* SrNa₂Se₂ (P-3m1, No. 164), -2% (11-20) biaxial strain: DFT-HSE06 calculated min. direct gap 3.383 eV, direction-averaged hole mass mh (harmonic mean) 0.747 m_0, E(ε) − E(0) 5.020 meV atom⁻¹, mean in-plane normal stress in the tension-positive convention -1.353 GPa
* Al₂Ge₂O₇ (C2/c, No. 15): sX-LDA calculated min. direct gap 5.366 eV
* Pd₂Ge (P4/nmm, No. 129): DFT-PBEsol volume per atom 15.2 A^3/atom
* AlNa₂BO₄ (I-4, No. 82): DFT-PBEsol volume per atom 10.4 A^3/atom
* AuCo₄Ta (F-43m, No. 216), magnetic moments reversed on every other (001) plane: DFT-PBEsol volumetric mass density 14.12 g cm⁻³, mean NN distance 2.468 Å
* SnNiPd₂ (P4/mmm, No. 123): DFT-r2SCAN (remark: without LO-TO splitting) top zone-centre optical mode 217 cm^-1
* La2Ru2Al2C (C2/m): PBEsol+DMFT calculated VBM–CBM gap 0.00 eV
* IrFe₇ (P4/mmm, No. 123): PET-OMat-S (machine-learned potential) wavenumber of the lowest-lying optical phonon at the Brillouin zone centre (negative if imaginary) 137.1 cm^-1
* BiPbAsO₅ (P-1, No. 2): DFT (LDA) (remark: doubtful: it includes the strain energy of another functional's geometry) ΔEf -1.57 eV atom⁻¹
* PSeO (I4/mmm, No. 139): DFT-HSE06 electronic density of states near the Fermi level (within about 0.2 eV) 0.074 states/eV per atom
* AlAgSiTe₄ (I-4, No. 82): DFT-HSE06 calculated VBM–CBM gap 1.97 eV
* AgNiTi₄ (P4/mmm, No. 123), -1% (110) biaxial strain: DFT-r2SCAN electronic density of states near the Fermi level (within about 0.2 eV) 0.637 states/eV per atom, E(ε) − E(0) 1.540 meV atom⁻¹, mean in-plane normal stress in the tension-positive convention -1.682 GPa
* Cu₃SbS₄ (P-43m, No. 215), fixed Cu₃AsS₄ cell: DFT-HSE06 calculated VBM–CBM gap 0.00 eV [experiment: unstrained Cu3SbS4 (famatinite, I-42m): band gap = 0.74 eV (298 K)]
* HfMnF₆ (R-3, No. 148): DFT-PBEsol ΔEf -3.32 eV atom⁻¹
* Co2CuAl (P4/mmm): PBEsol+SOC magnetization M 0.47 μB per atom
* CuLaSb (P6₃/mmc, No. 194): DFT-r2SCAN electronic density of states near the Fermi level (within about 0.4 eV) 0.166 states/eV per atom
* Mg2MnCdSeTe3 (Pm), on the lattice of Mg2CdHgSeTe3: r²SCANh largest atomic spin magnetic moment 4.498 μB
* Cu₃Ag (C2/m, No. 12), +2.4% (001) biaxial strain: DFT-PBEsol electronic density of states near the Fermi level (within about 0.2 eV) 0.311 states/eV per atom, mean carrier speed at the Fermi energy 9.819 10⁵ m/s, E(ε) − E(0) 4.806 meV atom⁻¹, mean in-plane normal stress in the tension-positive convention 2.246 GPa
* RuZrSi (P-62m, No. 189), strained +3.6% in shear between [1-100] and [0001]: DFT (LDA) electronic density of states near the Fermi level (within about 0.2 eV) 0.474 states/eV per atom
* Sn₃Cd₃S₄Se₂ (C2/m, No. 12): PET-MAD-S 1.6 (machine-learned potential) bulk elastic modulus 57 GPa
* Sn₃Cd₂ZnO₆ (P4mm, No. 99), at 4 GPa: rev-vdW-DF2 (remark: doubtful: the gap is so narrow that the bands may be crossed or inverted) calculated min. direct gap 0.477 eV
* MoNb₁₁ (Immm, No. 71), fixed V₁₁Mo cell: SOGGA11 calculated VBM–CBM gap 0.00 eV
* Ca₄K₄AsP₃ (Pmm2, No. 25): DFT-PBEsol energy per atom referenced to the I4mm atomic arrangement 0.067 meV atom⁻¹
* PbSiCl₆ (Fm-3m, No. 225): PET-MAD-S 1.6 (machine-learned potential) ΔEf -1.11 eV atom⁻¹
* PbY₃C (Pm-3m, No. 221), -0.8% (110) biaxial strain: DFT-HSE06 electronic density of states near the Fermi level (within about 0.2 eV) 0.373 states/eV per atom
* Ni₇PdPtFe₃ (Pmmm, No. 47), strained +3.6% in shear between [010] and [001]: BEEF-vdW electronic density of states near the Fermi level (within about 0.4 eV) 0.939 states/eV per atom, spin polarization ratio near the Fermi energy -64.20 %, largest atomic spin magnetic moment 2.986 μB
* tungsten digermanide (WGe₂) (I4/mmm, No. 139): DFT-HSE06 electronic density of states near the Fermi level (within about 0.2 eV) 0.112 states/eV per atom
* TaTiO₄ (I-4m2, No. 119), biaxially strained by +1.6% in the (001) plane, cell otherwise fixed: DFT-r2SCAN magnetization M 0.14 μB per atom
* AuK₄I₂Cl (Imma, No. 74): WC electron effective mass 0.83 m_0
* α-quartz SiO2 (P3221): non-SCC DFTB (tight binding) energy relative to the P3121 phase 0.00 meV atom⁻¹
* Co3Ge (Fm-3m): DFT-PBEsol volume per atom 11.0 A^3/atom
* trititanium aluminide (Ti₃Al) (P6₃/mmc, No. 194), +1.2% (10-10) biaxial strain: DFT-r2SCAN E(ε) − E(0) 3.219 meV atom⁻¹, mean in-plane normal stress in the tension-positive convention 2.639 GPa